Simulation summary

rev-vdW-DF2 run on TaHfSi (100) surface [No. 129], 5.7 Å slab finished: density of states within about 0.2 eV of the Fermi energy = 1.089 states/eV per atom
MGGAC run on NiTeS [No. 156] finished: density of states within about 0.2 eV of the Fermi energy = 0.394 states/eV per atom, average electron speed at the Fermi level = 5.007 10⁵ m/s
hybrid DFT (HSE06) run on CaRh2GaSi [I4mm], (100) surface, 6.2 Å film finished: density of states within about 0.2 eV of the Fermi energy = 0.532 states/eV per atom
DFT (r2SCAN) run on Ag3MnS4 (100) surface [No. 121], 14.0 Å slab finished: density of states within about 0.2 eV of the Fermi energy = 0.339 states/eV per atom, spin polarization near the Fermi level = 77.48 %, largest local magnetic moment (spin contribution) = 2.892 μ_B
hybrid DFT (HSE06) run on NbTa10 (001) surface [No. 12], 14.2 Å slab finished: density of states within about 0.2 eV of the Fermi energy = 0.924 states/eV per atom
DFT (PBEsol) run on FeCoNi [Pnma], (001) surface, 11.2 Å film finished: density of states within about 0.2 eV of the Fermi energy = 0.993 states/eV per atom, spin polarization near the Fermi level = -66.56 %, largest local magnetic moment (spin contribution) = 2.936 μ_B
hybrid DFT (HSE06) run on Pt2CoZr, (100) surface slab, film thickness ca. 8 Å, Miller indices {110} in the underlying tetragonal lattice, Ni substitution at the outermost Co positions finished: density of states within about 0.2 eV of the Fermi energy = 0.379 states/eV per atom, spin polarization near the Fermi level = -34.46 %, largest local magnetic moment (spin contribution) = 2.106 μ_B
BEEF-vdW run on Ga4Ca (100) surface [No. 139], 10.8 Å slab (remark: doubtful) finished: density of states within about 0.2 eV of the Fermi energy = 0.356 states/eV per atom
optB88-vdW run on In2PtRhBa [No. 129] finished: density of states within about 0.2 eV of the Fermi energy = 0.472 states/eV per atom
hybrid DFT (HSE06) run on In4ScY3 (110) surface [No. 123], 10.3 Å slab finished: density of states within about 0.2 eV of the Fermi energy = 0.597 states/eV per atom
r2SCAN+D3(BJ) run on VZrHfS6 [No. 149], atomically thin sheet, number of layers: 1 finished: density of states within about 0.2 eV of the Fermi energy = 0.352 states/eV per atom, spin polarization near the Fermi level = 98.65 %, largest local magnetic moment (spin contribution) = 1.188 μ_B
hybrid DFT (HSE06) run on TaMoS2Te2 [Pm], sheet, 3 layers finished: density of states within about 0.2 eV of the Fermi energy = 0.366 states/eV per atom
MS-B86bl run on Y2C [No. 164] finished: density of states within about 0.2 eV of the Fermi energy = 0.887 states/eV per atom, average electron speed at the Fermi level = 2.249 10⁵ m/s
r2SCAN+SOC run on Cu2Pd5Hf (100) surface [No. 139], 10.0 Å slab finished: density of states within about 0.2 eV of the Fermi energy = 0.243 states/eV per atom
DFT (r2SCAN) run on Sr2PtZn [P21/m], (100) surface, 5.8 Å film finished: density of states within about 0.2 eV of the Fermi energy = 0.534 states/eV per atom
DFT (PBEsol) run on Nb4HfN5 (100) surface [No. 87], 7.0 Å slab finished: density of states within about 0.2 eV of the Fermi energy = 0.469 states/eV per atom
DFT (r2SCAN) run on Al3Mn2Si2 [No. 8] finished: density of states within about 0.2 eV of the Fermi energy = 0.430 states/eV per atom, spin polarization near the Fermi level = -29.30 %, largest local magnetic moment (spin contribution) = 0.155 μ_B
DFT (LDA) run on Al4CoSc2Ge2 [No. 139] finished: density of states within about 0.2 eV of the Fermi energy = 0.274 states/eV per atom
DFT (r2SCAN) run on Cr2Sc2CSi2 (100) surface [No. 12], 4.2 Å slab (remark: doubtful: the cell isn't fully relaxed) finished: density of states within about 0.2 eV of the Fermi energy = 0.584 states/eV per atom, spin polarization near the Fermi level = 42.46 %, largest local magnetic moment (spin contribution) = 2.953 μ_B
hybrid DFT (HSE06) run on AuRh2Y4 (10-11) surface [No. 166], 12.4 Å slab finished: density of states within about 0.2 eV of the Fermi energy = 0.625 states/eV per atom
HISS run on NiPt2Fe3 (110) surface [No. 123], 5.6 Å slab finished: density of states within about 0.2 eV of the Fermi energy = 0.267 states/eV per atom, spin polarization near the Fermi level = -19.31 %, largest local magnetic moment (spin contribution) = 3.551 μ_B
hybrid DFT (HSE06) run on AlNiCoRu (100) surface [No. 119], 5.4 Å slab finished: density of states within about 0.2 eV of the Fermi energy = 0.256 states/eV per atom, spin polarization near the Fermi level = -17.02 %, largest local magnetic moment (spin contribution) = 2.097 μ_B
hybrid DFT (HSE06) run on Zn2Pd2Zr (100) surface [No. 127], 11.0 Å slab finished: density of states within about 0.2 eV of the Fermi energy = 0.552 states/eV per atom
hybrid DFT (HSE06) run on Ir3Nb [No. 194] finished: density of states within about 0.2 eV of the Fermi energy = 0.280 states/eV per atom
DFT (r2SCAN) run on Al3Ag5 [No. 12] finished: density of states within about 0.2 eV of the Fermi energy = 0.240 states/eV per atom
hybrid DFT (HSE06) run on PtRu6Ta5 (001) surface [No. 71], 6.3 Å slab finished: density of states within about 0.2 eV of the Fermi energy = 0.562 states/eV per atom
DFT (PBEsol) run on Sc4FeZn3 [P4/mmm], (110) surface, 4.5 Å film finished: density of states within about 0.2 eV of the Fermi energy = 1.099 states/eV per atom
DFT (r2SCAN) run on Pd4Au4Bi [I4/mmm], (100) surface, 8.7 Å film finished: density of states within about 0.2 eV of the Fermi energy = 0.467 states/eV per atom
DFT (PBEsol) run on Gd2CCl (11-20) surface [No. 166], 5.5 Å slab finished: density of states within about 0.2 eV of the Fermi energy = 0.597 states/eV per atom, spin polarization near the Fermi level = -3.53 %, largest local magnetic moment (spin contribution) = 7.012 μ_B
HISS run on MnPt2Zn8 [Immm], (001) surface, 10.5 Å film (remark: not the ground state) finished: density of states within about 0.2 eV of the Fermi energy = 0.296 states/eV per atom, largest local magnetic moment (spin contribution) = 4.312 μ_B
r2SCAN+rVV10 run on Al3CrLa3Ge2 (10-10) surface [No. 189], 18.6 Å slab finished: density of states within about 0.2 eV of the Fermi energy = 0.326 states/eV per atom, spin polarization near the Fermi level = -14.00 %, largest local magnetic moment (spin contribution) = 3.565 μ_B
DFT (r2SCAN) run on ZnCoTi2 (110) surface [No. 123], 4.2 Å slab finished: density of states within about 0.2 eV of the Fermi energy = 1.160 states/eV per atom